Ac2MgN2Br2 (space group I4/mmm, #139)
functional: r2SCAN+rVV10
electron band mass: 0.50 m_0

CrV2O6 (space group P-1)
functional: r2SCAN+U
energy above the hull (EAH): 58 meV per atom
mass density: 3.60 g/cc

NiCu3Zn4 (space group P4/mmm, #123)
functional: DFT-r2SCAN
bulk modulus K: 141 GPa

MnCu3 (space group I4/mmm, #139)
functional: DFT-r2SCAN
average volume per atom: 12 Å^3/atom